First-principles data

We ran DFT (r2SCAN) on a Ti-on-Zr substitution in Zr2Si in I4/mcm (1 out of 16) and found that its electronic density of states near the Fermi level (within about 0.4 eV) is 0.541 states/eV per atom.